1. intermetallic Sr2Mg16Zn [R3m, No. 160]: r2SCAN volume 25.2 Å³/atom
2. InCrUO6 [P-31c]: r²SCAN+U Cr-projected spin moment magnitude from a calculation with spin-orbit coupling 2.41 μ_B, total spin mag. moment incl. SO coupling 2.99 μB per formula unit
3. intermetallic Ca2Zn3In5 [Ibam, No. 72]: r2SCAN PDOS(EF) of calcium 3d orbitals per eV per atom of Ca 0.28, PDOS(EF) of zinc 3d orbitals per eV per atom of Zn 0.008, PDOS(EF) of indium 5s orbitals per eV per atom of In 0.041, PDOS(EF) of indium 5p orbitals per eV per atom of In 0.33
4. intermetallic Th2In [I4/mcm, No. 140]: r2SCAN imaginary part of the interband dielectric function at 0.5 eV 112, imaginary part of the interband dielectric function at 0.75 eV 74, imaginary part of the interband dielectric function at 1 eV 61, imaginary part of the interband dielectric function at 1.25 eV 45, imaginary part of the interband dielectric function at 1.5 eV 34, imaginary part of the interband dielectric function at 2 eV 26
5. intermetallic UNiGa [P-62m, No. 189]: r2SCAN DOS at EF 0.51 per eV per atom
6. intermetallic CaMg6Ga6 [Immm, No. 71]: r2SCAN K0 52 GPa
7. YRu4B4 [P42/n]: r2SCAN (remark: metallic, and in good metals electrons carry most of the heat) Pugh's ductility index (B/G) 2.77, longitudinal speed of sound 6.71 km s⁻¹, transverse acoustic velocity 3.32 km s⁻¹, average speed of sound 3.72 km s⁻¹, Debye temperature (ΘD) 480 K, minimum lattice thermal conductivity 1.4 W/m-K
8. Ta3C2P [P63/mmc]: r2SCAN volume 12.6 Å³/atom
9. Cs2ThCl6 (cesium thorium chloride) [P-3m1, No. 164]: r²SCAN+rVV10 K0 18 GPa
10. PbMoO3(SeO3) [P-1, No. 2]: r2SCAN energy above the ground-state hull 0.0 meV/atom, E_coh per atom 4.69 eV per atom, ρ 5.98 g cm⁻³, formation enthalpy with spin-orbit coupling -1.531 eV per atom; vs measured: PbMoO3(SeO3) (triclinic): density = 6.071 g/cm³ (calculated from X-ray cell)
11. intermetallic Sc2InAl [Cmmm, No. 65]: r2SCAN unsigned quadrupole coupling constant (QCC) of In 236 MHz, highest In NQR frequency 39.2 MHz, electric field gradient Vzz at Al -2.54 ×10²¹ V/m², electric field gradient asymmetry η at the aluminum nucleus 0.16, unsigned quadrupole coupling constant (QCC) of Al 8.99 MHz, highest Al NQR frequency 2.68 MHz
12. Y3Mg3PtCuAg [P-6, No. 174]: r2SCAN PDOS(EF) of yttrium 4d orbitals per eV per atom of Y 1.30, PDOS(EF) of platinum 5d orbitals per eV per atom of Pt 0.14, PDOS(EF) of copper 3d orbitals per eV per atom of Cu 0.088, PDOS(EF) of silver 4d orbitals per eV per atom of Ag 0.047
13. KNpTe2 (potassium neptunium telluride) [R-3m, No. 166]: r²SCAN+rVV10 energy above the ground-state hull 0.0 meV/atom, E_coh per atom 4.15 eV per atom, ρ 5.99 g cm⁻³, formation enthalpy with spin-orbit coupling -1.378 eV per atom
14. Pb2PuCl8 (lead plutonium chloride) [C2/m, No. 12]: r²SCAN+rVV10 hole effective mass at 11 degrees from the crystallographic a direction 2.0 m_e, hole effective mass at 11° from the normal to the ab plane 4.3 m_e, effective mass of holes in the b direction 42 m_e
15. Np3Se4 (neptunium selenide) [I-43d, No. 220]: r2SCAN wavelength of the reflectance dip 490 nm, minimum reflectance of the dip 24 %
16. Ti4V2Ga3C3 (titanium vanadium gallium carbide) [C2/c, No. 15]: r2SCAN plasma frequency ωp 2.31 eV, Fermi velocity vF (rms) 2.40 ×10⁵ m/s, resistivity–mean free path product (ρλ) 25.4 ×10⁻¹⁶ Ω m², smallest principal plasma frequency 1.91 eV, plasma frequency along the direction where it is highest 2.53 eV, resistivity–mean free path product along the best axis 23.3 ×10⁻¹⁶ Ω m²